DFT results

* a-SiO2 slab with 4.1 surface OH per nm², NH3 adsorbed on a full inhibitor layer of bis(dimethylamino)dimethylsilane (bound by SiMe2(NMe2)2 + H* → SiC4H12N* + C2H7N; 2.1 per nm²), simulation cell cross-section 1.45 nm²: transition-state theory on ωB97M-V//r²SCAN+rVV10 (remark: r2SCAN+rVV10 missed its lab check on layers' densities and losses; one patch of a glass that a learned potential made; the slab has a lower form) log10[k_des,mol (s⁻¹)] at 150 °C 12.9